DFT results

## Na<sub>2</sub>SiN<sub>2</sub> (space group C2/m), fixed Na<sub>2</sub>CN<sub>2</sub> cell
hybrid DFT (HSE06) results
remark: doubtful
hole mass (harmonic mean over directions): 1.602 m_e

## Ag<sub>2</sub>CaI<sub>4</sub> (space group C2/m)
DFT (PBEsol) results
remark: doubtful
hole mass (harmonic mean over directions): 0.510 m_e

## NaNbWO<sub>6</sub> (space group P-42<sub>1</sub>m), -1% (001) biaxial strain
GLLB-SC results
hole mass (harmonic mean over directions): 4.085 m_e

## PbB<sub>2</sub>ZrO<sub>6</sub> (space group R-3)
DFT (r2SCAN) results
hole mass (harmonic mean over directions): 2.129 m_e
shear modulus (Hill average): 47.67 GPa
Young's modulus (Hill average): 125.5 GPa
elastic constant C11: 252.0 GPa
elastic constant C12: 89.77 GPa

## NO2 (space group P21/c)
rev-vdW-DF2 results
remark: doubtful
hole mass (harmonic mean over directions): 1.303 m_e

## BaTi4O9 (space group Pmmn)
DFT (PBEsol) results
remark: doubtful
hole mass (harmonic mean over directions): 2.535 m_e

## 2H-ScCuO<sub>2</sub>, uniaxially strained by -0.75% along [0001]
HLE17 results
remark: doubtful
hole mass (harmonic mean over directions): 6.243 m_e

## C17H22B10 (space group P-1), at 4 GPa
rVV10 results
remark: doubtful
hole mass (harmonic mean over directions): 2.489 m_e

## ZnTiCl<sub>6</sub> (space group Fm-3m)
DFT (PBEsol) results
remark: doubtful
hole mass (harmonic mean over directions): 1.273 m_e

## CH<sub>4</sub>N<sub>2</sub>O (space group P-42<sub>1</sub>m), external pressure of 3 GPa
optB88-vdW results
hole mass (harmonic mean over directions): 4.455 m_e

## Ca<sub>3</sub>SeO<sub>6</sub> (space group R-3)
DFT (PBEsol) results
hole mass (harmonic mean over directions): 2.203 m_e
shear modulus (Hill average): 57.20 GPa
Young's modulus (Hill average): 148.2 GPa
elastic constant C11: 223.8 GPa
elastic constant C12: 84.75 GPa

## CsRbCa<sub>2</sub>Sb<sub>2</sub> (space group P4mm), fixed CsRbCa<sub>2</sub>Bi<sub>2</sub> cell
r2SCAN+D3(BJ) results
hole mass (harmonic mean over directions): 2.558 m_e